First-principles data

formula	symmetry	system	functional	remark	result
Pb2MgO5	Cmcm	-	HSE06	-	energy of formation -1.24 eV/atom
BiInTe	#11	(100) slab	r²SCAN	-	ionization energy 5.06 eV
Bi2Se2S	#62	substitutional Rh impurity at the Bi site	the study of a defect in HSE06 (with r2SCAN+rVV10's lattice and size correction)	-	defect's donor level by HSE06, below the conduction-band bottom 0.78 eV; defect's acceptor level by HSE06, above the valence-band top 0.93 eV; defect's deepest level by HSE06, from the nearer band edge 0.78 eV
Nd2Pt2O7	#227	(110) slab	r2SCAN+rVV10	a learned potential puts a cut that couldn't be used 0.15 J/m² lower; 4f levels left out	semilocal electron affinity 3.57 eV; semilocal ionisation energy 4.96 eV